Calculated properties

| Crystal | Symmetry | Theory | Calculated energy gap [eV] |
|---|---|---|---|
| Cd2SnO4 | Pbam | DFT-HSE06 | 1.86 |